Task: estimate the r2SCAN result for Cu10Ge3 [P6_3/m, No. 176].
Answer: electronic DOS at the Fermi energy 0.21 per eV per atom

Q: What does r2SCAN+rVV10 shifted to the HSE06 gap give for C14H18N2O3S [P-1]?
A: The direct absorption onset at α = 1 μm⁻¹ is 3.65 eV, the computed absorption onset relative to the band gap is 0.06 eV, the direct absorption onset at α = 10 μm⁻¹ is 3.95 eV, the α_direct at λ = 589 nm is 0.00 per μm and the theoretical maximum power conversion efficiency of a 0.5 μm thick solar cell from direct absorption is 0.7 %.

Task: estimate the r2SCAN result for CaCu2Zn5 [Immm].
Answer: interband part of Im ε(ω) at a photon energy of 3 eV 4.8 and interband part of Im ε(ω) at a photon energy of 5 eV 4.1

Q: What does r2SCAN+rVV10 give for Tl2Ga2Te3 [C2/m, No. 12]?
A: The electric field gradient Vzz at Ga is -7.00 ×10²¹ V/m², the EFG asymmetry (Ga) is 0.08, the Ga quadrupolar coupling constant CQ (absolute value) is 28.9 MHz and the position of the highest-frequency peak in the gallium NQR spectrum is 14.5 MHz.

Q: What does r2SCAN+rVV10 give for LiPuCl5 [C2/c, No. 15]?
A: The magnitude of the Pu spin magnetic moment with spin-orbit coupling is 3.66 μ_B and the net spin magnetic moment including spin–orbit interaction is 3.85 μB per formula unit.

Q: What does r2SCAN+rVV10 give for Sr3Th2HfP6 [C2/m, No. 12]?
A: The valence-band separation Ev1 − Ev2 is 0.00 eV.

Q: What does r2SCAN+rVV10 give for Tl3Cu2Br7 [I4/mmm, No. 139]?
A: The computed band gap Eg is 0.00 eV.

Q: What does r2SCAN+rVV10 give for AuInSe2 [P42/m]?
A: The elastic shear modulus is 6.2 GPa, the modulus of elasticity in tension is 16.5 GPa, the Poisson's ratio ν is 0.33, the ρ_calc is 6.46 g/cm³, the B is 15.7 GPa and the universal anisotropy index A^U is 5.3.

Q: What does r2SCAN+rVV10 give for RbMgScBr6 [P-31c, No. 163]?
A: The electric field gradient Vzz at Rb is -2.42 ×10²¹ V/m², the EFG asymmetry (Rb) is 0.00, the Rb quadrupolar coupling constant CQ (absolute value) is 7.81 MHz, the position of the highest-frequency peak in the rubidium NQR spectrum is 3.90 MHz, the electric field gradient Vzz at Mg is -0.052 ×10²¹ V/m² and the EFG asymmetry (Mg) is 0.00.

Task: estimate the r2SCAN result for PbTh(AsO4)2 [C2/m].
Answer: O 2p PDOS per atom integrated over occupied states 4.9 and centre of gravity of the occupied O 2p states with respect to the top of the valence band -2.27 eV

Q: What does r2SCAN+rVV10 give for Ta3S8Br6 [P-1, No. 2]?
A: The mean atomic volume is 25.9 Å³ per atom.

Task: estimate the r2SCAN result for CaRu2GaC [Cmcm, No. 63].
Answer: hyperbolic bandwidth 0.00 eV and average interband ε₂ between 800 and 2500 nm 40